Simulation summary

Formula & System & Theory & Remark & Result \\
\hline
AlN (aluminium nitride) & C on the N site paired with C on the N site, q = +1, S = 1/2, approximate Cs symmetry & HSE06 & this charge is never the stable one & net spin on all the Al atoms 0.22 electrons; net spin on all the C atoms 0.64 electrons; net spin on all the N atoms 0.14 electrons \\
corundum (aluminum(III) oxide) & La on the Al site paired with Zr on the Al site, defect charge 0, electron spin 1/2, point symmetry ~C3 & PBEsol on HSE06 geometries & - & net spin on all the Al atoms 0.03 electrons; net spin on all the La atoms 0.13 electrons; net spin on all the O atoms 0.29 electrons; net spin on all the Zr atoms 0.55 electrons \\